Computed values

YSc2GaN4 (I4/mmm), on the lattice of YSc2InN4 / PBEsol / incompressibility 149 GPa
Pb2ZrTiO6 (P4/mmm, no. 123), started as P4/mmm / PBEsol / hole effective mass (harmonic mean over directions) 0.432 m_e
HfWN2 (P-6m2), +3% uniaxial strain along [1-100] / r2SCAN / cell parameter a 3.214 angstrom / c 10.15 angstrom / crystal density 14.57 g cm⁻³ / mean nearest-neighbour (NN) spacing 2.195 angstrom / minimum first-shell distance around W 2.167 angstrom / longest center-to-vertex distance in the W coordination polyhedron 2.281 angstrom
MgHgZnTe3 (Cm, no. 8) / SevenNet-0 (machine-learned potential) / atomic volume 34 Å^3/atom
WSSe (P-6m2, no. 187), -3% biaxial strain in the (0001) plane / GFN1-xTB (tight binding) / hole effective mass (harmonic mean over directions) 1.476 m_e / strain energy per atom 23.07 meV atom⁻¹ / ⟨σ_∥⟩ (tension positive) -7.396 GPa
low cristobalite (SiO2), -2% uniaxial strain along [110] / Vashishta (force field) / strain energy per atom 0.902 meV atom⁻¹ / tension-positive uniaxial stress -1.050 GPa
CuNi2AuSn2 (P-3m1) / PET-OMat-S (machine-learned potential) / VRH shear modulus G 16.89 GPa / Young's modulus (Voigt–Reuss–Hill average) 48.38 GPa / elastic stiffness c11 161.1 GPa / elastic stiffness c12 118.8 GPa / elastic stiffness c13 83.72 GPa / elastic stiffness c33 180.3 GPa
AlBN2 (P3m1, no. 156), at 4 GPa / PBEsol / static dielectric constant ε_0 10